Simulation summary

GaB3N4 (#44), at 3 GPa
functional: r2SCAN+rVV10
mean atomic volume: 9.7 Å³/atom